At the DFT-PBEsol level, an Au_Pt center (site 4 of 5) in RuPt₁₂Pd₃ [#123] (1 in 24) shows a ΔE_sub of 0.5 eV.
At the SOGGA level, W substituting for Ta in Na2LiTaS4 [P-42m] (1 in 4) shows a ΔE_sub of 2.5 eV.
According to DFT-r2SCAN, a Pd_Ni center in Ca₃NiGa₃ [#2] (1 in 4) has a ΔE_sub of -1.0 eV.
At the PET-MAD-S 1.6 (machine-learned potential) level, a N_C center in Hf₂TlC [#194] (1 in 8) shows a ΔE_sub of -1.4 eV.
At the DFT-HSE06 level, a Si_As center in InAsS [#11] (1 in 8) (remark: doubtful) shows a ΔE_sub of 0.7 eV.
At the DFT-r2SCAN level, In substituting for Sn (site 2 of 4) in Au5GaSn4 [P1] (1 in 12) shows a ΔE_sub of -0.3 eV.
At the DFT-PBEsol level, Mg substituting for Zn in Cd2ZnSSe2 [Cmc21] (1 in 6) shows a ΔE_sub of -1.1 eV.
At the rMS-RPBEl level, a Hf_Sc center in CaScZn₄ [#216] (1 in 4) shows a ΔE_sub of 1.0 eV.
According to revTPSS, an Al_Ge center (site 5 of 5) in Sn₃Ge₅SeTe₇ [#1] (1 in 10) (remark: doubtful: it includes the strain energy of another functional's geometry) has a ΔE_sub of 0.0 eV.
At the DFT-HSE06 level, an As_N center in VTi₃C₃N [#160] (1 in 4) shows a ΔE_sub of 5.2 eV.
According to DFT-r2SCAN, Sr substituting for La in LaIr2Al3 [P6/mmm] (1 in 6) has a ΔE_sub of 1.1 eV.
According to OFR2, a B_C center (next to 3 Hf and 3 Ta) in V₂HfTa₂C₅ [#160] (1 in 20) (remark: doubtful: it includes the strain energy of another functional's geometry) has a ΔE_sub of 0.8 eV.
At the r2SCAN+SOC level, a Cd_Au center (next to 6 Ag and 6 Au) in Au₇Ag₂ [#162] (1 in 21) (remark: doubtful: it includes the strain energy of another functional's geometry) shows a ΔE_sub of -0.2 eV.
At the PET-OMat-S (machine-learned potential) level, a Mo_W center in WAl₃ [#25] (1 in 8) shows a ΔE_sub of -0.4 eV.
According to DFT (LDA), a P_Te center (site 1 of 2) in Be₄SeTe₃ [#115] (1 in 24) (remark: doubtful: it includes the strain energy of another functional's geometry) has a ΔE_sub of 0.9 eV.
At the DFT-r2SCAN level, a Fe_Pt center in K₃PtH₅ [#127] (1 in 4) shows a ΔE_sub of 3.0 eV.